Q: What does DFT (PBE) give for ordered CsPbCl1.5I1.5 [Pmm2, No. 25] (at a pressure of 1.5 GPa)?
A: The unit-cell parameter a is 5.875 angstrom, the unit cell dimension b is 8.344 angstrom, the cell parameter along the c axis is 8.520 angstrom, the calculated density is 4.641 g cm⁻³, the mean distance to the closest neighbouring atom is 3.074 angstrom and the shortest I nearest-neighbour distance is 3.034 angstrom.